First-principles data

r2SCAN meta-GGA predicts that NaYZrS4 (P2/m) has a V$_{zz}$ at the Zr nucleus of -6.94 ×10²¹ V/m², a quadrupole asymmetry parameter for zirconium of 0.22, an abs(C$_{Q}$) for Zr of 29.5 MHz and a highest Zr NQR frequency of 8.77 MHz. r2SCAN meta-GGA gives 121Sb Mössbauer spectroscopy of Cs$_{3}$GdSb$_{2}$O$_{6}$ (P-3m1, trigonal) a Sb Mössbauer isomer shift with respect to InSb of 0.51 mm/s, a signed quadrupole coupling constant (QCC) of Sb of 12.70 mm/s, a V$_{zz}$ at the Sb nucleus of -29.0 ×10²¹ V/m² and a quadrupole asymmetry parameter for antimony of 0.00.